First-principles data

According to r²SCAN, H2FePO5 in C2/c (remark: not the ground state) has a maximum spin magnetic moment on a single atom of 4.067 μ_B.
At the rVV10 level, a two-dimensional crystal of RhGaSe₃ in P2₁/m (number of layers: 1) shows a calculated energy gap of 0.70 eV.
At the HISS level, a (100) film of Fr2SnI4 (about 12 Å thick (on the ordered crystal's own axes), with Br for the outermost I) shows an ionization energy of 5.24 eV.
At the PBEsol level, Sc_Cu in chalcopyrite CuGaSe₂ in I-42d (site fraction 1/8) shows a calculated electronic gap between occupied and empty levels of 0.000 eV and a calculated max. energy gap near E_F of 0.286 eV. In the lab, undoped CuGaSe2 (chalcopyrite, I-42d) shows a band gap of 1.73 eV (low temperature).
At the r²SCAN level, a neutral Ga vacancy (site 1 of 2) in In2GaP3 in Cm (36-atom cell) shows a mean radial displacement of the defect's first coordination shell (positive outward) of -0.031 Å and a largest displacement of a host atom of 0.106 Å.
At the HSE06 level, a neutral B vacancy in NaBH3 in P-1 (60-atom cell) shows a mean radial displacement of the defect's first coordination shell (positive outward) of -0.510 Å and a largest displacement of a host atom of 1.584 Å.
At the SevenNet-0 (machine-learned potential) level, the (001) surface plane of MnPt₃Cu in Cmcm (7.7 Å thin film) (remark: not the ground state) shows a γ_surf of 1.45 J m-2.
At the r²SCAN level, P_N (next to 3 Hf and 3 Nb) in HfNbN₂ in P-6m2 (site fraction 1/24) shows a lattice parameter a of 3.076 Å, a c of 16.64 Å, a mean distance between the dopant and its 6 nearest neighbours of 2.378 Å and an atomic volume change ΔΩ/Ω_0 of 2.151 %.
According to PBEsol, the (010) surface plane of Pb₄SnSTe₄ in Cm (6.9 Å thin film) has a γ_surf of 0.45 J m-2.
According to HSE06, the (100) surface plane of KAg₂SbSe₄ in I-42m (17.5 Å thin film) has a slab thickness d between the centres of the outermost atoms of 17.37 Å and a separation of the closest pair of atoms of 2.476 Å.
At the vdW-DF3-opt2 level, RhIn2 in P4/mmm shows a DOS near E_F (about ±0.4 eV) of 0.504 states/eV per atom.
At the MACE-MPA-0+D3(BJ) (machine-learned potential) level, V_Cd⁰ (next to 4 Se) in Mg₂Cd₂Se₃Te in R3m (32-atom supercell, elemental reference states) shows an energy of formation of 2.03 eV.
According to PET-MAD-S 1.6 (machine-learned potential), W_Hf in Hf₄ZrN₄ in I4/m (site fraction 1/16) has an energy of substitution of 3.08 eV.
According to MS0, the (010) surface of Sr2AgGa in Amm2 (9.1 Å film) has a calculated energy gap of 0.00 eV.
At the r²SCAN level, the (110) surface plane of Pd₄CuAl₃ in P4/mmm (8.6 Å thin film) (remark: doubtful) shows a DOS near E_F (about ±0.2 eV) of 0.340 states/eV per atom.
According to MACE-MPA-0 (machine-learned potential), Ta6W5Ru in Immm has a G_Hill of 114.5 GPa, a Young's modulus (Voigt–Reuss–Hill average) of 305.6 GPa, a ν_H of 0.335, a polycrystalline P-wave velocity of 5.174 km s⁻¹, a polycrystalline shear wave velocity of 2.577 km s⁻¹ and a Debye temperature Θ_D from the average sound velocity of 335.4 K.
According to SevenNet-0 (machine-learned potential), the (11-20) surface of CsYSnCl6 in P312 (7.2 Å film) has a γ_surf of 0.09 J m-2.
According to LDA, the (10-10) surface plane of K₂AgNiBr₆ in R-3 (6.3 Å thin film) has a maximum spin magnetic moment on a single atom of 1.400 μ_B.
At the PBEsol level, Ba₃HfTiMnO₉ in P3m1 (remark: doubtful) shows an electron band mass of 0.74 m0.
According to r²SCAN, Co_Zr in scheelite ZrGeO₄ (10% Co-doped) has a total magnetic moment per cell of 5 μ_B and a maximum spin magnetic moment on a single atom of 3.209 μ_B.
At the HSE06 level, the (001) surface of ScBiO3 in Pnma (11.1 Å film) shows an ionization energy of 5.47 eV.
According to MACE-MPA-0 (machine-learned potential), La₂Pd₂Te in P4/mbm has a lowest ω_opt(Γ) (< 0 if imaginary) of 24.31 1/cm.
According to r²SCAN, Cd_Zn (12-fold site) in Sc₂Cu₂Zn₃ in C2/m (site fraction 1/12) has a DOS near E_F (about ±0.4 eV) of 0.561 states/eV per atom.
At the r2SCAN+rVV10 level, a neutral Pt-on-Ni antisite (site 2 of 3) in CoPt6Ni5 in P4/mmm (48-atom cell, from the pure elements) (remark: doubtful: it includes the strain energy of another functional's geometry) shows an energy of formation of 0.21 eV.
At the r²SCAN level, Ga_Al in AlTaC₂ in P3m1 (site fraction 1/9) shows a DOS near E_F (about ±0.4 eV) of 0.103 states/eV per atom.
According to PBEsol, BaSr₄Nb₄O₁₅ in P3m1 (remark: doubtful: the cell and its end members may not have kept one structure) has a ΔE_mix vs. P-3m1 Ba₅Nb₄O₁₅ and P-3m1 Sr₅Nb₄O₁₅ of -0.918 meV/atom.
At the r²SCAN level, BaTaSbO₆ in P312 shows a compression modulus of 95 GPa.
According to r²SCAN, Mgᵢ⁰ in Mg₁₄GaSn in Amm2 (32-atom supercell, elemental reference states) has an energy of formation of 1.33 eV.
According to PBEsol, the (001) surface plane of BaTeS₃ in Pnma (16.5 Å thin film) has an E_vac − E_CBM of 3.03 eV.
At the r²SCAN level, Na_Ni in NiAl₂O₄ in I4₁/amd (site fraction 1/4) (remark: doubtful: it includes the strain energy of another functional's geometry) shows an energy of substitution of -1.70 eV.
At the r²SCAN level, V_Ti⁰ in TiTaC₂ in P4/mmm (calculated in a cell of 32 atoms) shows a DOS near E_F (about ±0.4 eV) of 0.230 states/eV per atom.
At the HSE06 level, the (110) surface plane of Ca₂PtAu in P4/mmm (5.0 Å thin film) shows a calculated energy gap of 0.00 eV.